Simulation summary

Formula  Space group  Case  Theory  Remark  Electron affinity [eV]
LiSnBr3  Cmc21  sheet, 2 layers  DFT (LDA)  -  4.00
Pb3SeTe2  Pmmn  (100) surface, 4.5 Å film  DFT-r2SCAN  -  3.42
CsHgBrI2(001) surface  P21/m, No. 11  8.2 Å thin film  DFT-PBEsol  -  3.52
MgIn2Se4(101) surface  I-42m, No. 121  20.7 Å thin film  DFT-PBEsol  -  4.95
La2NBi(100) surface  P4/nmm, No. 129  4.8 Å thin film  r2SCAN+SOC  -  2.29
VN(110) surface  I41md, No. 109  4.7 Å thin film  DFT-HSE06  -  2.74
Cd3S2Se(10-10) surface  P63mc, No. 186  7.3 Å thin film  DFT-HSE06  -  3.97
YBiV2O8(100) surface  I-4m2, No. 119  7.2 Å thin film  SOGGA  -  3.97
Ag2CdSiS3Te(010) surface  Cm, No. 8  15.7 Å thin film  DFT-r2SCAN  -  4.25
In3GaNAs3(010) surface  Cm, No. 8  4.0 Å thin film  DFT-PBEsol  -  3.69
Y2Ge3N4O3  -  (100)-cut slab, around 8 Å in thickness, indices relative to the ordered structure's axes, outermost N exchanged for As  DFT (LDA)  -  5.12
SnGe4Si(010) surface  Cm, No. 8  4.1-Å-thick slab passivated with hydrogen  DFT-r2SCAN  -  2.91
WMoS2Te2  -  freestanding sheet  rev-vdW-DF2  doubtful  3.54
Cs2TlVSe4(001) surface  I-42m, No. 121  11.5 Å thin film  DFT-HSE06  -  3.58
ScBi2SbSe6  Cm, No. 8  freestanding sheet, 2 ML  HSE06+D3  doubtful  5.11
In2Al3P5(11-20) surface  R3m, No. 160  4.0 Å thin film  DFT-PBEsol  -  3.78
Pb3SnSe4  -  (110)-cut slab, approximately 12 Å thick, {100} in cubic notation, with germanium replacing the outermost tin  DFT-PBEsol  -  3.66
AgPS(100) surface  Pnma, No. 62  17.7 Å thin film  r2SCAN+rVV10  -  4.42
MgNiO3(0001) surface  R-3, No. 148  13.5 Å thin film  DFT-HSE06  -  5.32
Y2PbTe4(001) surface  C2/m, No. 12  20.4 Å thin film  DFT-HSE06  -  4.84
Cd2HgS2Te(100) surface  I-4m2, No. 119  6.5 Å thin film  sX-LDA  -  4.42
Cd5S3Te2(11-20) surface  R3m, No. 160  8.6 Å thin film  DFT-r2SCAN  -  4.02
H2P2ZrO6  -  nitrogen atom occupying an oxygen lattice site (N_O) in a sheet, 1 of 18 replaced  r2SCAN+rVV10  doubtful  4.79
Cs2CuBrCl6  I4/mmm  (100) surface, 15.0 Å film  SG4  -  5.82
ZrP2O6F2  -  neutral fluorine vacancy (V_F) in a sheet, calculated in a cell of 33 atoms  WC  doubtful  4.61
HfSbTe  Immm  (100) surface, 3.8 Å film  TM  -  4.03
BiSb3Se6(010) surface  P21/m, No. 11  8.0 Å thin film  DFT-PBEsol  -  4.32
La2Pd2O5(101) surface  P42/m, No. 84  8.5 Å thin film  WC  -  3.81
MgCdSSe(010) surface  Pmc21, No. 26  7.2 Å thin film  PBEsol+D3  -  3.93
Al2Si2O7  -  (010)-cut slab, around 12 Å in thickness, indices relative to the ordered structure's axes  HSEsol  -  2.44
Cu2HgGeS2Te2(110) surface  Fmm2, No. 42  14.5 Å thin film  DFT-HSE06  doubtful: the cells may differ in a second way, such as a distortion that only some of them made, so their differences needn't come from the stated change  4.84
Li4OBr2(100) surface  I4/mmm, No. 139  3.9 Å thin film  r2SCAN+D3(BJ)-ATM  -  1.46